{"compound": "tetragonal HfO2", "system": "(100)-oriented surface, 7.1 Å film", "method": "DFT-LDA", "theoretical bandgap [eV]": 3.7, "measured": "bulk HfO2 (phase not stated): band gap 6.0 eV"}
{"compound": "Zn3S2Se", "space_group": "P3m1, #156", "system": "neutral Vac_{Zn} (next to 4 S), 24-atom cell", "method": "GGA-PBEsol", "remark": "doubtful: the moment doesn't fit the electron count, so bands are partly filled on this k-mesh", "theoretical width of the largest electronic gap close to EF [eV]": 1.768, "theoretical E_LUMO − E_HOMO [eV]": 0.000}
{"compound": "WTeO6", "space_group": "R-3, #148", "system": "(10-10)-oriented surface, 4.4 Å film", "method": "GGA-PBE", "conduction band minimum below the vacuum level [eV]": 7.6}
{"compound": "α-quartz SiO2", "system": "(0001)-oriented surface, 9.1 Å film", "method": "RPBE+D3", "remark": "doubtful: it includes the strain energy of another functional's geometry", "surface energy σ [J/m²]": 2.2, "measured": "SiO2 (quartz, P3121): mean surface energy 0.78 J/m² (powder)"}
{"compound": "ordered Hf0.5Ti0.5S2", "space_group": "Pc, #7", "system": "(010)-oriented surface, 18.6 Å film", "method": "r2SCAN meta-GGA", "remark": "doubtful: it includes the strain energy of another functional's geometry", "surface energy σ [J/m²]": 0.9}
{"compound": "tetragonal GeO2", "system": "(001)-oriented surface, 5.8 Å film", "method": "MS2", "conduction band minimum below the vacuum level [eV]": 5.7}
{"compound": "PtNiAg2Al6", "space_group": "Cm, #8", "system": "Si_{Al} (next to 3 Ag, 6 Al, 1 Ni and 1 Pt), 5.56% Si", "method": "GGA-PBE", "DOS near EF (about ±0.4 eV) [states/eV per atom]": 0.233}
{"compound": "SnSSe", "space_group": "P6_3mc, #186", "system": "ultrathin sheet, 2 layers", "method": "HSE06@PBE", "remark": "doubtful", "conduction band minimum below the vacuum level [eV]": 5.5}
{"compound": "V3CN2", "space_group": "P-3m1, #164", "system": "(10-10)-oriented surface, 7.6 Å film", "method": "DFT-LDA", "remark": "doubtful: it includes the strain energy of another functional's geometry", "surface energy σ [J/m²]": 2.8}
{"compound": "TiMoSe4", "space_group": "P-6m2", "system": "Sc substituting for Mo, 1 in 4", "method": "GFN1-xTB (tight binding)", "remark": "doubtful: it relaxed to a cell whose proportions differ from the given one's by over 8%", "DOS near EF (about ±0.4 eV) [states/eV per atom]": 0.965}
{"compound": "BeCdZnSe3", "space_group": "P3m1, #156", "method": "HSE06@PBE", "theoretical lowest direct band-gap energy E_dir [eV]": 2.016}
{"compound": "In3GaSe3S", "space_group": "P3m1, #156", "system": "neutral Vac_{S}, 32-atom cell", "method": "PBE+D3(BJ)", "theoretical width of the largest electronic gap close to EF [eV]": 0.429, "theoretical E_LUMO − E_HOMO [eV]": 0.429}
{"compound": "ZrWC2", "space_group": "P-6m2", "method": "MACE-MPA-0 (machine-learned potential)", "V/N [A^3/atom]": 12}
{"compound": "TiHfSe4", "space_group": "P-3m1", "method": "rev-vdW-DF2", "a-axis length [Å]": 3.635, "unit cell dimension c [Å]": 12.12}
{"compound": "BaTiO3", "space_group": "Amm2, #38", "system": "neutral Vac_{Ti}, 30-atom cell", "method": "GGA-PBE", "avg. 1NN radial relaxation around the defect (+ outward, − inward) [Å]": 0.223, "greatest distance moved by any host atom [Å]": 0.403}
{"compound": "TaNbCN", "space_group": "Imm2, #44", "method": "GGA-PBE", "DOS near EF (about ±0.2 eV) [states/eV per atom]": 0.524}